Computed values

According to DFT-r2SCAN, InMnVF6 (P312) has a net magnetic moment μ of 0.78 μB/atom.

At the PBEsol+U level, the (001) NiWO₄ surface (P2₁/c, monoclinic) (t_film = 5.0 Å) shows a net magnetic moment μ of 0.33 μB/atom.

At the DFT-PBEsol level, Co₂Ni₂Ru₃ (Cm, monoclinic) shows a net magnetic moment μ of 0.28 μB/atom.

According to DFT-HSE06, a (001)-oriented film of Nb₂Co₇ (thickness of about 12 Å, with substitution of the outermost Co by Cu) has a net magnetic moment μ of 0.87 μB/atom.

According to DFT-HSE06, the (100) UCuAs₂ surface (P4/nmm, tetragonal) (t_film = 3.9 Å) has a net magnetic moment μ of 0.41 μB/atom.

According to DFT-r2SCAN, a (110)-oriented film of Cs₂NaTiCl₆ (thickness of about 11 Å, with substitution of the outermost Cl by F) has a net magnetic moment μ of 0.10 μB/atom.

At the DFT-r2SCAN level, CuCoCl₃Br (P1, triclinic) shows a net magnetic moment μ of 0.67 μB/atom.

At the DFT-HSE06 level, the (11-20) Ru₂RhCoAl₄ surface (R3m, rhombohedral) (t_film = 4.2 Å) shows a net magnetic moment μ of 0.29 μB/atom.